First-principles data

La6OsI10 (lanthanum osmium iodide) (P-1), neutral antisite Os on the I sublattice (site 4 of 5), supercell size: 34 atoms
functional: N12-SX
calculated max. energy gap near E_F: 0.827 eV
calculated ε(lowest unoccupied) − ε(highest occupied): 0.827 eV
net magnetic moment of the simulation cell (spin only): 1 μ_B
maximum site-projected spin moment: 0.111 μ_B

MgSe4TeZn4 (C2)
functional: HSE
calculated E_gap: 2.14 eV

Mo3S2Se8W2, Ta_W (next to 6 Se) in a sheet, 25% Ta
functional: r²SCAN+D3(BJ)-ATM
work function φ: 5.55 eV

Nb2RuTa2 (101) surface (I4/mmm), 9.4 Å film
functional: r²SCAN+SOC
work function φ: 3.44 eV

AgZr3 (Pm-3n)
functional: rev-vdW-DF2
density of states within about 0.4 eV of the Fermi energy: 1.172 states/eV per atom

B2NP (100) surface (P-4m2), 7.2 Å film
functional: BEEF-vdW
electron affinity: 4.96 eV

Ge2Lu2O7 (110) surface (C2/m), 16.1 Å film
functional: r²SCAN+D3(BJ)
electron affinity: 2.91 eV

AlCaPt (100) surface (Pnma), 3.5 Å film
functional: HSE
remark: doubtful
density of states within about 0.2 eV of the Fermi energy: 0.376 states/eV per atom

Ge3OY5 (P63/mcm), S_O, 1 in 4
functional: r²SCAN
unit-cell edge length a: 8.466 Å
lattice parameter c: 6.395 Å
average distance from the dopant site to its 6 nearest neighbors: 2.699 Å
ΔV/V (per-atom volumes): 2.541 %

AsBaBiCu (100) surface (P4/nmm), 6.5 Å film
functional: HSE
remark: doubtful
density of states within about 0.2 eV of the Fermi energy: 0.530 states/eV per atom

β-ITe (C2/m), 2D sheet, 2 layers
functional: DFT-LDA
reciprocal of the direction-averaged inverse hole effective mass: 4.227 mₑ

CaCsI3 (Cmcm), Br_I (5-fold site), 1 in 18
functional: GGA-PBEsol
ΔE_sub: -0.45 eV

AgAl12Cu3 (Fmmm), Li_Cu (next to 4 Ag and 8 Al), 1 in 6
functional: GGA-PBEsol
remark: doubtful: it relaxed to a cell whose proportions differ from the given one's by over 8%
ΔE_sub: -0.13 eV

Ag4HfMg5 (P4/mmm)
functional: MS-PBEl
remark: doubtful: it includes the strain energy of another functional's geometry
E_f: -0.19 eV/atom

Al5As4N (010) surface (Cm), 5.8 Å film
functional: r²SCAN
surface energy σ: 0.82 J/m²

GaIn2N5Sc2 (010) surface (Immm), 4.6 Å film
functional: GGA-PBEsol
E_vac − E_VBM: 4.30 eV